Calculated properties

## amorphous indium gallium zinc oxide with an atomic ratio of In:Ga:Zn = 4:2:3, In atom (bonded to 6 O; 3.53 Å from the defect) at interstitial H (charge -1; as a hydroxyl; nearest metals Ga at 2.4 Å, Zn at 2.5 Å, Ga at 2.8 Å, Ga at 2.9 Å and In at 3.0 Å)
r2SCAN meta-GGA results
remark: not checked against measurements; a learned potential made the glass; it may ionize in a larger cell; metals trap two of the electrons, and in HSE06 such forms are almost never as stable as charge +1; includes a lasting rearrangement of the glass; without the cell's charged background, about 0.2 eV higher per unit of positive charge; with the core hole its sign may differ
In 1s BE shift (initial state only) vs. mean In BE of the defect-free film: 0.25 eV
initial-state indium 1s core-electron binding energy minus that of the same atom without the defect: -0.01 eV

## melt-quenched amorphous InGaZnO4 (quench rate 3 K/ps), In atom (with a share of the trapped electrons; neighbours O at 2.10, 2.10, 2.14, 2.29 and 2.32 Å; nearest metal Ga at 2.99 Å; 2.0 Å from the defect) at an O vacancy (charge 0; the missing O was bonded to 3 In and 1 Zn; nearest metals In at 1.4 Å, In at 2.0 Å, In at 2.7 Å, Zn at 2.7 Å and Ga at 3.1 Å)
r2SCAN meta-GGA results
remark: not checked against measurements; a learned potential made the glass; it may ionize in a larger cell; with the core hole its sign may differ
In 1s BE shift (initial state only) vs. mean In BE of the defect-free film: -0.11 eV
initial-state indium 1s core-electron binding energy minus that of the same atom without the defect: 0.39 eV

## amorphous indium gallium zinc oxide with an atomic ratio of In:Ga:Zn = 2:1:2, In atom (bonded to 5 O; 3.31 Å from the defect) at interstitial H (charge -1; as H on metal; nearest metals In at 1.8 Å, In at 2.0 Å, In at 3.0 Å, Ga at 3.0 Å and Zn at 3.2 Å)
r2SCAN meta-GGA results
remark: not checked against measurements; a learned potential made the glass; usually not the lowest form at this charge; without the cell's charged background, about 0.2 eV higher per unit of positive charge; with the core hole its sign may differ
In 1s BE shift (initial state only) vs. mean In BE of the defect-free film: 0.39 eV
initial-state indium 1s core-electron binding energy minus that of the same atom without the defect: -0.04 eV

## amorphous indium gallium zinc oxide with an atomic ratio of In:Ga:Zn = 10:1:1, In atom (bonded to 4 O and 1 H; to 5 O without the defect; 2.23 Å from the defect) at an O vacancy holding two H (charge +2; as one H on metal and a hydroxyl; the missing O was bonded to 2 In, 1 Ga and 1 Zn; nearest metals In at 2.1 Å, Zn at 2.2 Å, In at 2.2 Å, Ga at 2.4 Å and Ga at 3.7 Å)
r2SCAN meta-GGA results
remark: not checked against measurements; a learned potential made the glass; without the cell's charged background, about 0.2 eV higher per unit of positive charge; with the core hole its sign may differ
In 1s BE shift (initial state only) vs. mean In BE of the defect-free film: 0.34 eV
initial-state indium 1s core-electron binding energy minus that of the same atom without the defect: 0.52 eV

## amorphous In-Zn mixed oxide with a molar In-to-Zn ratio of 1:1, In atom (bonded to 6 O; 3.42 Å from the defect) at an O vacancy (charge 0; the missing O was bonded to 2 In and 1 Zn; nearest metals Zn at 1.7 Å, In at 1.7 Å, In at 2.1 Å, In at 3.2 Å and In at 3.4 Å)
r2SCAN meta-GGA results
remark: not checked against measurements; a learned potential made the glass; with the core hole its sign may differ
In 1s BE shift (initial state only) vs. mean In BE of the defect-free film: 0.07 eV
initial-state indium 1s core-electron binding energy minus that of the same atom without the defect: -0.07 eV

## amorphous indium gallium zinc oxide with an atomic ratio of In:Ga:Zn = 5:1:3, In atom (bonded to 5 O; to 6 O without the defect; 2.82 Å from the defect) at an O vacancy (charge +2; the missing O was bonded to 2 In and 2 Zn; nearest metals Zn at 2.3 Å, In at 2.6 Å, Zn at 2.8 Å, In at 2.8 Å and Ga at 3.1 Å)
r2SCAN meta-GGA results
remark: not checked against measurements; a learned potential made the glass; includes a lasting rearrangement of the glass; without the cell's charged background, about 0.2 eV higher per unit of positive charge; with the core hole its sign may differ
In 1s BE shift (initial state only) vs. mean In BE of the defect-free film: 0.36 eV
initial-state indium 1s core-electron binding energy minus that of the same atom without the defect: 0.31 eV

## amorphous In-Ga-Zn oxide (In:Ga:Zn = 3:1:1), In atom (bonded to 5 O; to 6 O without the defect; 2.50 Å from the defect) at an O vacancy holding one H (charge +1; as H on metal; the missing O was bonded to 3 In and 1 Ga; nearest metals Ga at 2.0 Å, In at 2.3 Å, In at 2.4 Å, In at 2.5 Å and In at 2.9 Å)
r2SCAN meta-GGA results
remark: not checked against measurements; a learned potential made the glass; without the cell's charged background, about 0.2 eV higher per unit of positive charge; with the core hole its sign may differ
In 1s BE shift (initial state only) vs. mean In BE of the defect-free film: 0.49 eV
initial-state indium 1s core-electron binding energy minus that of the same atom without the defect: 0.31 eV

## amorphous In-Zn mixed oxide with a molar In-to-Zn ratio of 2:1, In atom (bonded to 6 O; 2.57 Å from the defect) at interstitial H (charge -1; as a hydroxyl; nearest metals Zn at 2.2 Å, In at 2.6 Å, Zn at 2.9 Å, In at 3.1 Å and In at 3.1 Å)
r2SCAN meta-GGA results
remark: not checked against measurements; a learned potential made the glass; the structure isn't a minimum in HSE06; it may ionize in a larger cell; metals trap two of the electrons, and in HSE06 such forms are almost never as stable as charge +1; includes a lasting rearrangement of the glass; without the cell's charged background, about 0.2 eV higher per unit of positive charge; with the core hole its sign may differ
In 1s BE shift (initial state only) vs. mean In BE of the defect-free film: -0.07 eV
initial-state indium 1s core-electron binding energy minus that of the same atom without the defect: -0.08 eV

## amorphous indium gallium zinc oxide with an atomic ratio of In:Ga:Zn = 5:1:6, In atom (bonded to 6 O; 2.50 Å from the defect) at interstitial H (charge +1; as a hydroxyl; nearest metals Zn at 2.3 Å, Zn at 2.5 Å, In at 2.5 Å, In at 2.7 Å and In at 2.9 Å)
r2SCAN meta-GGA results
remark: not checked against measurements; a learned potential made the glass; without the cell's charged background, about 0.2 eV higher per unit of positive charge; with the core hole its sign may differ
In 1s BE shift (initial state only) vs. mean In BE of the defect-free film: -0.12 eV
initial-state indium 1s core-electron binding energy minus that of the same atom without the defect: 0.23 eV

## amorphous In-Zn mixed oxide with a molar In-to-Zn ratio of 1:3, In atom (bonded to 6 O; 3.92 Å from the defect) at interstitial H (charge -1; as a hydroxyl; nearest metals Zn at 2.2 Å, Zn at 2.4 Å, Zn at 2.4 Å, Zn at 2.4 Å and Zn at 2.4 Å)
r2SCAN meta-GGA results
remark: not checked against measurements; a learned potential made the glass; it may ionize in a larger cell; metals trap two of the electrons, and in HSE06 such forms are almost never as stable as charge +1; without the cell's charged background, about 0.2 eV higher per unit of positive charge; with the core hole its sign may differ
In 1s BE shift (initial state only) vs. mean In BE of the defect-free film: 0.18 eV
initial-state indium 1s core-electron binding energy minus that of the same atom without the defect: 0.15 eV

## amorphous In-Ga-Zn oxide (In:Ga:Zn = 2:1:3), In atom (bonded to 6 O; 3.30 Å from the defect) at an O vacancy holding one H (charge -1; as H on metal; the missing O was bonded to 2 In and 1 Zn; nearest metals Zn at 1.8 Å, In at 2.1 Å, In at 2.3 Å, In at 3.3 Å and In at 3.4 Å)
r2SCAN meta-GGA results
remark: not checked against measurements; a learned potential made the glass; metals trap two of the electrons, and in HSE06 such forms are almost never as stable as charge +1; includes a lasting rearrangement of the glass; without the cell's charged background, about 0.2 eV higher per unit of positive charge; with the core hole its sign may differ
In 1s BE shift (initial state only) vs. mean In BE of the defect-free film: 0.04 eV
initial-state indium 1s core-electron binding energy minus that of the same atom without the defect: 0.02 eV

## amorphous indium gallium zinc oxide with an atomic ratio of In:Ga:Zn = 4:1:1, In atom (bonded to 5 O; 2.73 Å from the defect) at interstitial H (charge -1; as a hydroxyl; nearest metals Ga at 2.4 Å, In at 2.6 Å, In at 2.7 Å, In at 2.8 Å and In at 3.2 Å)
r2SCAN meta-GGA results
remark: not checked against measurements; a learned potential made the glass; metals trap two of the electrons, and in HSE06 such forms are almost never as stable as charge +1; includes a lasting rearrangement of the glass; without the cell's charged background, about 0.2 eV higher per unit of positive charge; with the core hole its sign may differ
In 1s BE shift (initial state only) vs. mean In BE of the defect-free film: 0.25 eV
initial-state indium 1s core-electron binding energy minus that of the same atom without the defect: 0.02 eV